Task: estimate the r2SCAN meta-GGA result for RhZn5 [P-62m].
Answer: reflectivity at 450 nm 44 %, reflectivity at 550 nm 51 %, reflectivity at 633 nm 63 % and reflectivity at 650 nm 64 %

Task: estimate the r2SCAN meta-GGA result for ScPtCuSn [F-43m].
Answer: reflectivity at 450 nm 41 %, reflectivity at 550 nm 55 %, reflectivity at 633 nm 66 % and reflectivity at 650 nm 68 %

Q: What does r2SCAN meta-GGA give for V3Mo [Fm-3m]?
A: The reflectivity at 450 nm is 55 %, the reflectivity at 550 nm is 58 %, the reflectivity at 633 nm is 58 % and the reflectivity at 650 nm is 58 %.

Q: What does r2SCAN meta-GGA give for hexagonal CaSn₅ [#191]?
A: The reflectivity at 450 nm is 78 %, the reflectivity at 550 nm is 80 %, the reflectivity at 633 nm is 80 % and the reflectivity at 650 nm is 80 %.

Task: estimate the r2SCAN meta-GGA result for tetragonal RuTi₄Zn₃ [#123].
Answer: reflectivity at 450 nm 48 %, reflectivity at 550 nm 53 %, reflectivity at 633 nm 56 % and reflectivity at 650 nm 57 %

Q: What does r2SCAN meta-GGA give for orthorhombic N₃Ti₄ [#65]?
A: The reflectivity at 450 nm is 57 %, the reflectivity at 550 nm is 60 %, the reflectivity at 633 nm is 63 % and the reflectivity at 650 nm is 63 %.

Q: What does r2SCAN meta-GGA give for monoclinic AgMgPd [#8]?
A: The reflectivity at 450 nm is 53 %, the reflectivity at 550 nm is 61 %, the reflectivity at 633 nm is 68 % and the reflectivity at 650 nm is 70 %.

Task: estimate the r2SCAN meta-GGA result for orthorhombic B₄FeIr₄Y₂ [#69].
Answer: reflectivity at 450 nm 48 %, reflectivity at 550 nm 50 %, reflectivity at 633 nm 53 % and reflectivity at 650 nm 53 %

Q: What does r2SCAN meta-GGA give for CuAg5 [P4/mmm]?
A: The reflectivity at 450 nm is 69 %, the reflectivity at 550 nm is 89 %, the reflectivity at 633 nm is 96 % and the reflectivity at 650 nm is 96 %.

Q: What does r2SCAN meta-GGA give for La3Ga [Pm-3m]?
A: The reflectivity at 450 nm is 68 %, the reflectivity at 550 nm is 71 %, the reflectivity at 633 nm is 69 % and the reflectivity at 650 nm is 68 %.

Q: What does r2SCAN meta-GGA give for orthorhombic ordered Sr₀.₅Ca₀.₅Al [#38]?
A: The reflectivity at 450 nm is 45 %, the reflectivity at 550 nm is 49 %, the reflectivity at 633 nm is 51 % and the reflectivity at 650 nm is 50 %.

Task: estimate the r2SCAN meta-GGA result for Sc9Mg5Ni4 [P4/mmm].
Answer: reflectivity at 450 nm 53 %, reflectivity at 550 nm 51 %, reflectivity at 633 nm 49 % and reflectivity at 650 nm 50 %

Task: estimate the r2SCAN meta-GGA result for tetragonal Co₂P₂Sc [#129].
Answer: reflectivity at 450 nm 47 %, reflectivity at 550 nm 48 %, reflectivity at 633 nm 45 % and reflectivity at 650 nm 46 %

Task: estimate the r2SCAN meta-GGA result for rhombohedral CMgSc₂ [#166].
Answer: reflectivity at 450 nm 52 %, reflectivity at 550 nm 52 %, reflectivity at 633 nm 47 % and reflectivity at 650 nm 47 %

Q: What does r2SCAN meta-GGA give for Zr3PtP [Cmcm]?
A: The reflectivity at 450 nm is 41 %, the reflectivity at 550 nm is 54 %, the reflectivity at 633 nm is 60 % and the reflectivity at 650 nm is 60 %.

Q: What does r²SCAN+rVV10 give for cubic PmPo [#225]?
A: The reflectivity at 450 nm is 22 %, the reflectivity at 550 nm is 14 %, the reflectivity at 633 nm is 26 % and the reflectivity at 650 nm is 29 %.

Q: What does r2SCAN meta-GGA give for Y6AuZn5 [Cmmm]?
A: The reflectivity at 450 nm is 47 %, the reflectivity at 550 nm is 48 %, the reflectivity at 633 nm is 49 % and the reflectivity at 650 nm is 49 %.

Task: estimate the r2SCAN meta-GGA result for orthorhombic NbRu₄Zr₃ [#47].
Answer: reflectivity at 450 nm 53 %, reflectivity at 550 nm 53 %, reflectivity at 633 nm 54 % and reflectivity at 650 nm 54 %

Task: estimate the r2SCAN meta-GGA result for VRhZn [P4/nmm].
Answer: reflectivity at 450 nm 60 %, reflectivity at 550 nm 60 %, reflectivity at 633 nm 63 % and reflectivity at 650 nm 63 %

Q: What does r2SCAN meta-GGA give for Ca2MgIr4Ga3 [P-4m2]?
A: The reflectivity at 450 nm is 56 %, the reflectivity at 550 nm is 55 %, the reflectivity at 633 nm is 56 % and the reflectivity at 650 nm is 56 %.

Q: What does r²SCAN+rVV10 give for Ag4Te3 [Fd-3m]?
A: The reflectivity at 450 nm is 25 %, the reflectivity at 550 nm is 10 %, the reflectivity at 633 nm is 27 % and the reflectivity at 650 nm is 59 %.

Task: estimate the r2SCAN meta-GGA result for Cu8AlSi2 [Immm].
Answer: reflectivity at 450 nm 52 %, reflectivity at 550 nm 55 %, reflectivity at 633 nm 65 % and reflectivity at 650 nm 68 %

Q: What does r2SCAN meta-GGA give for hexagonal NiTe₂Ti₆ [#189]?
A: The reflectivity at 450 nm is 51 %, the reflectivity at 550 nm is 49 %, the reflectivity at 633 nm is 56 % and the reflectivity at 650 nm is 57 %.

Task: estimate the r2SCAN meta-GGA result for trigonal Fe₅Ge [#164].
Answer: reflectivity at 450 nm 48 %, reflectivity at 550 nm 51 %, reflectivity at 633 nm 58 % and reflectivity at 650 nm 60 %

Q: What does r2SCAN meta-GGA give for rhombohedral ScSe₂Y [#160]?
A: The reflectivity at 450 nm is 21 %, the reflectivity at 550 nm is 39 %, the reflectivity at 633 nm is 57 % and the reflectivity at 650 nm is 60 %.

Task: estimate the r²SCAN+rVV10 result for hexagonal HfLa₃Sb₅ [#193].
Answer: reflectivity at 450 nm 49 %, reflectivity at 550 nm 49 %, reflectivity at 633 nm 50 % and reflectivity at 650 nm 49 %

Task: estimate the r2SCAN meta-GGA result for tetragonal Ag₂Lu [#139].
Answer: reflectivity at 450 nm 49 %, reflectivity at 550 nm 46 %, reflectivity at 633 nm 46 % and reflectivity at 650 nm 47 %

Q: What does r2SCAN meta-GGA give for orthorhombic Sn₁₁Y₅ [#71]?
A: The reflectivity at 450 nm is 60 %, the reflectivity at 550 nm is 60 %, the reflectivity at 633 nm is 64 % and the reflectivity at 650 nm is 64 %.

Q: What does r2SCAN meta-GGA give for orthorhombic HfPtZr₂ [#44]?
A: The reflectivity at 450 nm is 54 %, the reflectivity at 550 nm is 58 %, the reflectivity at 633 nm is 62 % and the reflectivity at 650 nm is 62 %.

Task: estimate the r2SCAN meta-GGA result for CaP5 [P21/m].
Answer: reflectivity at 450 nm 32 %, reflectivity at 550 nm 30 %, reflectivity at 633 nm 31 % and reflectivity at 650 nm 33 %

Task: estimate the r2SCAN meta-GGA result for orthorhombic HfMg₂Pd₃ [#65].
Answer: reflectivity at 450 nm 51 %, reflectivity at 550 nm 62 %, reflectivity at 633 nm 66 % and reflectivity at 650 nm 66 %

Task: estimate the r2SCAN meta-GGA result for rhombohedral Al₁₅Mg₂Sr₂ [#166].
Answer: reflectivity at 450 nm 79 %, reflectivity at 550 nm 78 %, reflectivity at 633 nm 78 % and reflectivity at 650 nm 78 %